DFT results

Formula & Symmetry & Case & Theory & Remark & E$_{b}$ (positive means attraction) for Fermi energy at mid-gap [eV] \\
\hline
rhombohedral LaAlO3 & R-3c & vacancy of Al next to interstitial H & DFT-HSE06 & a level of v_Al–H_i may be missing & 2.22 \\